gas-phase dissociative electron attachment e⁻ + HfCp(NH2) → HfCp + NH2⁻ | ωB97M-V//ωB97X-D3(BJ) (remark: not checked against measurements; spin-contaminated) | thermodynamic energy threshold E_thr at 0 K: 3.85 eV
a-Si₃N₄ with 4.3 NH₂/nm² and 4.3 NH/nm², bis(ethylcyclopentadienyl)ruthenium adsorbed on a full inhibitor layer of hexafluoroacetylacetone (enol) (bound by Hhfac + NH2* → C5HO2F6* + NH3; 1.7 per nm²), surface cell area 1.16 nm² | transition-state theory on r2SCAN+rVV10 (remark: not checked against measurements; one patch of a glass that a learned potential made; the slab has a lower form; with estimated vibrations) | Arrhenius desorption activation energy of the intact molecule at 250 °C: 0.60 eV | log10 of the prefactor of molecular desorption in s⁻¹ at 250 °C: 18.2 | log10 of the molecular desorption rate constant in s⁻¹ at 150 °C: 11.1 | log10 of the molecular desorption rate constant in s⁻¹ at 250 °C: 12.5
loss of CO from RhCl(CO) to give RhCl in the gas phase | B2GP-PLYP-D3(BJ)//ωB97X-D3(BJ) (remark: not checked against measurements; a ground state's spin is unsure) | 0 K bond dissociation energy: 2.02 eV
F-Si(111) surface with each top Si atom singly terminated, etch step (*Si)2SiF2 + H2O(g) → (*Si)SiF2(OH) + *SiH (H2O breaking the Si-Si back bond; once the site has reacted with 1 F2), cell area 1.15 nm² | r2SCAN+rVV10 (remark: an adsorbed atom starts beneath the surface; its k-points omit Γ, so the gap may be too wide) | E_HOMO − E_vac of the slab before reaction: -6.98 eV | position of the slab's lowest empty level prior to reaction, with the vacuum level set to zero: -5.51 eV
In₂O₃ in the amorphous state, In atom (bonded to 6 O; 2.72 Å from the defect) (the higher in coupling of 2 such) at interstitial H (charge +1; as a hydroxyl; nearest metals In at 2.7 Å, In at 2.7 Å, In at 2.7 Å, In at 2.8 Å and In at 2.9 Å) | HSE06 on r2SCAN geometries (remark: such values missed their lab check, which had only other elements; a learned potential made the glass) | C_Q(¹¹⁵In): -144 MHz
reaction Mo(CH2CHCH2)Cp(CO)2* + H* → MoCp(CO)2* + CH3CHCH2* on Mo(110) | harmonic transition-state theory on optB88-vdW//rev-vdW-DF2 (remark: the same calculation in rev-vdW-DF2 missed its lab check on barriers; only an estimate, as no saddle converged) | common logarithm of the rate constant of the forward reaction in s⁻¹ per site, at 200 °C and unit coverages: -2.7 | common logarithm of the rate constant of the forward reaction in s⁻¹ per site, at 300 °C and unit coverages: 0.4 | common logarithm of the rate constant of the forward reaction in s⁻¹ per site, at 400 °C and unit coverages: 2.5 | log10 of the reverse rate coefficient in s⁻¹ per surface site at 300 °C, for unit coverages of the reacting species: -6.2
lutetium-doped zinc blende Al₀.₇₅Sc₀.₂₅N, 2.08 at.% on the cation sublattice, zero stress, one Al₃₅Sc₁₂LuN₄₈ special quasirandom structure (SQS) | r2SCAN+rVV10 | average effective coordination number of N: 3.8 | mean bond length at N sites: 1.939 Å
the reaction SiHCl2* → SiCl2* + H* on Co/Si-terminated CoSi(100) | harmonic transition-state theory on rev-vdW-DF2 (remark: this method missed its lab check on barriers) | log10(k_f/s⁻¹) at 200 °C: 10.7 | log10(k_f/s⁻¹) at 300 °C: 11.2 | log10(k_f/s⁻¹) at 400 °C: 11.6
MoOCl₂ adsorbate on Mo₃Si(110), Si-terminated | RPBE//rev-vdW-DF2 (remark: the same calculation in rev-vdW-DF2 missed its lab check on binding energies; some starts fell apart, so it may be short-lived) | ΔG of adsorption at 200 °C and a pressure of 10 Pa, harmonic adsorbate model: -0.73 eV | ΔG of adsorption at 300 °C and a pressure of 10 Pa, harmonic adsorbate model: -0.43 eV | ΔG of adsorption at 400 °C and a pressure of 10 Pa, harmonic adsorbate model: -0.13 eV
gas-phase bond fission of C₂F₄ yielding C₂F₃ + F, parent molecule: tetrafluoroethylene | B2GP-PLYP-D3(BJ)//ωB97X-D3(BJ) (remark: not checked against measurements) | 0 K bond dissociation energy: 5.37 eV
α-cristobalite SiO2(101) with 4.9 single silanols per nm², reaction O-AlEt2* + NH3 → O-AlEt(NH2)* + C2H6 (co-reactant's ligand exchange; following O-H* + AlEt3 → O-AlEt2* + C2H6; the grafted Al is bonded to one O and one OH of the surface), 1.63 nm² cell | transition-state theory on ωB97M-V//r2SCAN+rVV10 with a CCSD(T) cluster correction (remark: r2SCAN+rVV10 missed its lab check on barriers) | log10 of the gas-surface reaction rate in s⁻¹ per free site at a reactant gas pressure of 1 Torr and 200 °C: 2.4 | log10 of the gas-surface reaction rate in s⁻¹ per free site at a reactant gas pressure of 1 Torr and 300 °C: 2.3 | log10 of the gas-surface reaction rate in s⁻¹ per free site at a reactant gas pressure of 1 Torr and 400 °C: 2.3 | log10 k (s⁻¹) for barrier crossing from the adsorbed state, 100 °C: 0.7 | log10 k (s⁻¹) for barrier crossing from the adsorbed state, 200 °C: 3.2 | log10 k (s⁻¹) for barrier crossing from the adsorbed state, 300 °C: 4.8
missing O atom at the (010) 180° domain wall of ferroelectric orthorhombic HfO₂ (space group Pca2₁), with the tetragonal pattern kept and the polar layers in register, at -1% biaxial strain across the polar axis, charge +2, defect at (0.25, 0.75, 0.25) of the non-polar parent's cell, 3-fold O site, one defect per 53 Å² of wall, wall moving with oxygen staying in its cation tetrahedron | HSE06 on r2SCAN+rVV10 geometries (remark: not checked against measurements) | E_b of the pristine domain wall (same wall area): 0.193 eV